* TiHfPb3O7 [I4mm]: MACE-MPA-0 (machine-learned potential) lowest optical phonon at the zone centre (negative if imaginary) -163.5 cm⁻¹
* Sn2GeSiO8 [I-4], -0.8% (110) biaxial strain: rigid-ion Morse (force field) volume 10 Å³ per atom
* Ga4NiNd [Cmcm]: PBE formation energy -0.5 eV per atom
* orthorhombic NaTaO3 [Pnma], at 8 GPa: LDA calculated smallest direct gap 2.936 eV; vs lab value: NaTaO3 (perovskite, Pnma) at ambient pressure: band gap = 4.0 eV (powder, solid-state synthesis at 850 °C)
* TaVS5 [Cmmm]: PBEsol density of states within about 0.4 eV of the Fermi level 0.579 states/eV per atom
* Pt2NiCuAl4 [Amm2]: PBE density of states within about 0.2 eV of the Fermi level 0.291 states/eV per atom
* GaIn2P3 [P3m1]: HSE06@PBE calculated smallest direct gap 1.107 eV
* Tl2Y2S3O [Pm]: r2SCAN+rVV10 calculated smallest direct gap 2.163 eV
* Ba2SnGeS4, sheet: PBE electron effective mass 0.30 electron masses
* Pt2CoSi6 [Immm], 2.5 GPa: WC density of states within about 0.2 eV of the Fermi level 0.169 states/eV per atom
* wurtzite AlN, constrained to the GaN lattice: PBEsol+D3 calculated band gap 3.5 eV; vs lab value: unstrained AlN (2H, P63mc): band gap = 6.2 eV (300 K)
* BiTe [F-43m]: PBE density of states within about 0.2 eV of the Fermi level 0.840 states/eV per atom, mean Fermi velocity 6.074 10⁵ m/s